{"compound": "orthorhombic TaNb₂N₃", "space_group": "No. 44", "system": "neutral Ta vacancy defect (Vac_Ta), pure-element reservoirs, 24-atom supercell", "method": "HSE06", "remark": "doubtful: it includes the strain energy of another functional's geometry", "energy of formation [eV]": 4.78}
{"compound": "monoclinic Ru₂RhCo₃Al₆", "space_group": "No. 6", "system": "neutral Co vacancy defect (Vac_Co) (site 1 of 3), pure-element reservoirs, 36-atom supercell", "method": "r²SCAN", "energy of formation [eV]": 1.45}